formula & space group & system & functional & volume [Å³ per atom] \\
\hline
rhombohedral Al2GaB2Sb5 & R3m, No. 160 & uniaxially strained by -1% along [0001] & DFT (PBEsol) & 24.2 \\
tetragonal InMgBr2Cl & P4/mmm, No. 123 & - & DFT (PBEsol) & 26.9 \\